First-principles data

CoFe2Pd in P4/mmm, -1.5% biaxial strain in the (001) plane / PBEsol / net magnetic moment μ: 1.88 Bohr magnetons per atom
K3MnO4Pd in Cmcm / r²SCAN / net magnetic moment μ: 0.00 Bohr magnetons per atom
Hf3CrN4 in Pm-3m / PBEsol / net magnetic moment μ: 0.38 Bohr magnetons per atom
BiMn5Ni2O12 in Cm / PBE+U / net magnetic moment μ: 1.10 Bohr magnetons per atom